Crystal; Symmetry; System; Functional; Remark; Energy of formation [eV]
LaRuRhAs2; No. 119; Ru_i⁰ center, 25-atom supercell, referenced to the pure elements; DFT-PBEsol; -; 2.1
Fe4Cu3CdO12; Im-3; neutral O vacancy, 40-atom cell, from the pure elements; r2SCAN+rVV10; doubtful: it includes the strain energy of another functional's geometry; 2.1
CaMgLaAg; P4mm; neutral La vacancy, 32-atom cell, from the pure elements; DFT-r2SCAN; -; 1.4
YAgPd6O8; No. 200; V_O⁰ center, 32-atom supercell, referenced to the pure elements; MACE-MPA-0+D3(BJ) (machine-learned potential); -; 2.9
Cu7In; No. 225; V_In⁰ center, 32-atom supercell, In-rich conditions; r2SCAN+D3(BJ)-ATM; doubtful; 1.1
TaW2S6; No. 8; V_S⁰ center (site 2 of 6), 27-atom supercell, referenced to the pure elements; r2SCAN+D3(BJ); -; 3.5
CdZn3STe3; No. 6; V_Te⁰ center (site 6 of 6), 32-atom supercell, referenced to the pure elements; DFT-PBEsol; -; 3.1
Sc4GeCBi; No. 11; V_C⁰ center, 28-atom supercell, referenced to the pure elements; r2SCAN+D3(BJ); -; 2.4
CsKS; No. 129; V_K⁰ center, 24-atom supercell, referenced to the pure elements; DFT-HSE06; doubtful: it includes the strain energy of another functional's geometry; 2.9
Ga6N3P2As; No. 6; V_Ga⁰ center (site 4 of 6), 24-atom supercell, referenced to the pure elements; DFT (LDA); doubtful: it includes the strain energy of another functional's geometry; 3.2
SnGeSb4Te8; Pm; neutral Sb vacancy (site 2 of 4), 28-atom cell, from the pure elements; r2SCAN+rVV10; -; 0.4
LaZrCo10; No. 47; V_Co⁰ center (site 3 of 5), 24-atom supercell, referenced to the pure elements; MACE-MPA-0 (machine-learned potential); -; 1.0